Pd4CuSn(010) surface (C2/m), 8.6 Å film; SOGGA; work function 4.47 eV
V7W2Mo2(100) surface (C2/m), 10.8 Å film; PBEsol; work function 3.61 eV